DFT results

* AuZn [Fd-3m, cubic]: LDA (VWN) DOS within ~0.2 eV of E_F 0.247 states/eV per atom, average band velocity magnitude at E_F 14.14 10⁵ m/s
* NaLaMn2O6 [P4/mmm, tetragonal], ISPIN = 1: DFT-PBE DOS within ~0.2 eV of E_F 0.755 states/eV per atom
* Ta2MoCN2 [Amm2, orthorhombic], +3.6% [001]/[100] shear strain: DFT-PBEsol DOS within ~0.2 eV of E_F 0.181 states/eV per atom, ΔE vs. the undeformed cell 8.386 meV/atom, shear component of the stress tensor 6.571 GPa
* CoNi3Ge2Si2 [Pm, monoclinic], +4.5% [001]/[010] shear strain: DFT-PBEsol DOS within ~0.2 eV of E_F 0.293 states/eV per atom, ΔE vs. the undeformed cell 8.442 meV/atom, shear component of the stress tensor 4.837 GPa
* Mg3Bi [Pm-3m, cubic]: LDA (VWN) DOS within ~0.2 eV of E_F 0.379 states/eV per atom
* body-centered cubic vanadium: DFT-PBE DOS within ~0.2 eV of E_F 1.707 states/eV per atom, average band velocity magnitude at E_F 4.086 10⁵ m/s
* SiGe [P63/mmc, hexagonal]: MS2 DOS within ~0.2 eV of E_F 0.359 states/eV per atom, average band velocity magnitude at E_F 11.52 10⁵ m/s
* VMoN2 [P-3m1, trigonal]: WC DOS within ~0.2 eV of E_F 0.469 states/eV per atom, average band velocity magnitude at E_F 4.971 10⁵ m/s
* In3AlN3As [R3m]: DFT-PBEsol (remark: doubtful) DOS within ~0.2 eV of E_F 0.075 states/eV per atom
* KGeAsF2 [P-6m2, hexagonal], 1.5 GPa: revPBE DOS within ~0.2 eV of E_F 0.537 states/eV per atom
* MoNbN2 [P4/mmm, tetragonal], with the lattice vectors of HfNbN2: RPBE DOS within ~0.2 eV of E_F 0.744 states/eV per atom, average band velocity magnitude at E_F 4.790 10⁵ m/s, maximum atom-resolved spin moment 0.000 μ_B
* HfRuN2 [P-6m2, hexagonal]: RPBE DOS within ~0.2 eV of E_F 0.716 states/eV per atom, average band velocity magnitude at E_F 2.667 10⁵ m/s
* Ta3Mn3Al2 [R3m], on the lattice of V3Mn3Al2: DFT-PBE DOS within ~0.2 eV of E_F 0.833 states/eV per atom, spin polarization around the Fermi energy -15.70 %, maximum atom-resolved spin moment 0.281 μ_B
* Fe4CoNi [Pm, monoclinic], +6.75% [100]/[010] shear strain: rSCAN DOS within ~0.2 eV of E_F 0.622 states/eV per atom, spin polarization around the Fermi energy -59.99 %, maximum atom-resolved spin moment 2.782 μ_B
* Pb2Si3CGe4 [R3m, rhombohedral], 1.5 GPa: DFT-PBEsol DOS within ~0.2 eV of E_F 0.237 states/eV per atom
* Cu2SSe [P3m1, trigonal]: DFT-PBEsol DOS within ~0.2 eV of E_F 0.800 states/eV per atom
* Na2AsF [P-6m2, hexagonal], 5 GPa: MS2 DOS within ~0.2 eV of E_F 0.126 states/eV per atom
* TaWS4 [P-6m2, hexagonal]: SCAN DOS within ~0.2 eV of E_F 0.374 states/eV per atom
* Ta4WN5 [P-6m2], +1% uniaxial strain along [0001]: DFT-r2SCAN DOS within ~0.2 eV of E_F 0.237 states/eV per atom, ΔE vs. the undeformed cell 2.366 meV/atom, σ (uniaxial, tension positive) 6.939 GPa
* Ba2Cu2PSb [P-6m2, hexagonal], +1% biaxial strain parallel to (0001): DFT-PBEsol (remark: doubtful) DOS within ~0.2 eV of E_F 0.203 states/eV per atom, ΔE vs. the undeformed cell 1.880 meV/atom
* Ca7La [P-6m2, hexagonal], -3% biaxial strain parallel to (0001), zero out-of-plane strain: DFT-r2SCAN DOS within ~0.2 eV of E_F 1.354 states/eV per atom, ΔE vs. the undeformed cell 12.65 meV/atom, mean in-plane stress (negative in compression) -1.631 GPa
* rock-salt zirconium carbide: DFT-PBE DOS within ~0.2 eV of E_F 0.154 states/eV per atom, average band velocity magnitude at E_F 5.605 10⁵ m/s
* tin monophosphide [P63/mmc, hexagonal], initialized in the NiAs-type phase: DFT-r2SCAN (remark: doubtful) DOS within ~0.2 eV of E_F 0.219 states/eV per atom
* Ti4CoAlN2 [P-6m2], at 1.5 GPa: DFT (LDA) DOS within ~0.2 eV of E_F 0.734 states/eV per atom